Computed values

1. chd adsorbed on Rh(111) precovered with 1.9 (Cp) per nm², 1.57 nm² cell, chd: 1,3-cyclohexadiene: rev-vdW-DF2 d(C_ads–Rh_surf), shortest 2.12 Å, maximum C-C bond length within the adsorbate 1.53 Å